First-principles data

Ag2BrF2 (Immm) by r²SCAN → R(450 nm) 27 %, R(550 nm) 50 %, R(633 nm) 56 %, R(650 nm) 56 %
Al4Ir3La2Pd (P-4m2) by r²SCAN → R(450 nm) 56 %, R(550 nm) 51 %, R(633 nm) 52 %, R(650 nm) 52 %
CuHf2Nb (P4/mmm) by r²SCAN → R(450 nm) 49 %, R(550 nm) 54 %, R(633 nm) 56 %, R(650 nm) 57 %
Ag6Ca12Sr (Im-3) by r²SCAN → R(450 nm) 60 %, R(550 nm) 70 %, R(633 nm) 75 %, R(650 nm) 75 %
HfOs2 Laves phase by r²SCAN → R(450 nm) 60 %, R(550 nm) 60 %, R(633 nm) 63 %, R(650 nm) 62 %
Ca6Ga5Mg (Cmmm) by r²SCAN → R(450 nm) 58 %, R(550 nm) 53 %, R(633 nm) 60 %, R(650 nm) 60 %
Sr3Ag9Zn2 (Immm) by r²SCAN → R(450 nm) 73 %, R(550 nm) 74 %, R(633 nm) 75 %, R(650 nm) 75 %
O8Pd3Sb (R-3m) by r²SCAN → R(450 nm) 30 %, R(550 nm) 30 %, R(633 nm) 26 %, R(650 nm) 25 %
Ge2La3Ni3 (Cmcm) by r²SCAN → R(450 nm) 47 %, R(550 nm) 50 %, R(633 nm) 52 %, R(650 nm) 53 %
Ca2Mg3Zn4 (Cmce) by r²SCAN → R(450 nm) 65 %, R(550 nm) 75 %, R(633 nm) 76 %, R(650 nm) 76 %
Ru2Ta3V (Cmmm) by r²SCAN → R(450 nm) 57 %, R(550 nm) 58 %, R(633 nm) 62 %, R(650 nm) 62 %
B2Hf2Ru5W (P4/mbm) by r²SCAN → R(450 nm) 56 %, R(550 nm) 56 %, R(633 nm) 59 %, R(650 nm) 59 %
Sc2Pt4AlSi (Amm2) by r²SCAN → R(450 nm) 48 %, R(550 nm) 48 %, R(633 nm) 49 %, R(650 nm) 49 %
GaIn2Sr (Amm2) by r²SCAN → R(450 nm) 68 %, R(550 nm) 66 %, R(633 nm) 63 %, R(650 nm) 63 %
Ca2InPt4Sn3 (P-4m2) by r²SCAN → R(450 nm) 49 %, R(550 nm) 63 %, R(633 nm) 61 %, R(650 nm) 63 %
Y5SbSe5 (C2/m) by r²SCAN+rVV10 → R(450 nm) 23 %, R(550 nm) 19 %, R(633 nm) 12 %, R(650 nm) 11 %
Ag3Cl6I2Ir (C2/m) by r²SCAN+rVV10 → R(450 nm) 17 %, R(550 nm) 13 %, R(633 nm) 8 %, R(650 nm) 10 %
Sr2AuGaN (P21/m) by r²SCAN → R(450 nm) 30 %, R(550 nm) 31 %, R(633 nm) 39 %, R(650 nm) 39 %
AuBiMg2 (P4/mmm) by r²SCAN → R(450 nm) 64 %, R(550 nm) 79 %, R(633 nm) 84 %, R(650 nm) 85 %
CoFe3Y2 (R-3m) by r²SCAN → R(450 nm) 52 %, R(550 nm) 55 %, R(633 nm) 59 %, R(650 nm) 60 %
Cu2IrSc3 (P-3m1) by r²SCAN → R(450 nm) 34 %, R(550 nm) 45 %, R(633 nm) 43 %, R(650 nm) 44 %
Ni4Al (I4/m) by r²SCAN → R(450 nm) 62 %, R(550 nm) 64 %, R(633 nm) 66 %, R(650 nm) 66 %
Ga3Ge2IrLa3 (P-62m) by r²SCAN → R(450 nm) 52 %, R(550 nm) 53 %, R(633 nm) 50 %, R(650 nm) 51 %
BLa2Pd6 (R-3m) by r²SCAN → R(450 nm) 42 %, R(550 nm) 50 %, R(633 nm) 52 %, R(650 nm) 51 %
La2Au4GaSn3 (P-4m2) by r²SCAN → R(450 nm) 53 %, R(550 nm) 54 %, R(633 nm) 55 %, R(650 nm) 54 %
BiPd2Rh (P4/mmm) by r²SCAN → R(450 nm) 67 %, R(550 nm) 64 %, R(633 nm) 61 %, R(650 nm) 61 %
AgGa3 (Pm-3m) by r²SCAN → R(450 nm) 86 %, R(550 nm) 85 %, R(633 nm) 81 %, R(650 nm) 82 %
AsNiZr2 (P2_1/m) by r²SCAN → R(450 nm) 45 %, R(550 nm) 41 %, R(633 nm) 46 %, R(650 nm) 46 %
Ni3PtTe8 (C2/m) by r²SCAN+rVV10 → R(450 nm) 59 %, R(550 nm) 67 %, R(633 nm) 68 %, R(650 nm) 67 %
BaInMg2Ni (P4/mmm) by r²SCAN → R(450 nm) 54 %, R(550 nm) 54 %, R(633 nm) 50 %, R(650 nm) 49 %
Pt12AgZn3 (P4/mmm) by r²SCAN → R(450 nm) 61 %, R(550 nm) 68 %, R(633 nm) 69 %, R(650 nm) 69 %
CaN6Y3Zr2 (C2/m) by r²SCAN → R(450 nm) 24 %, R(550 nm) 22 %, R(633 nm) 15 %, R(650 nm) 14 %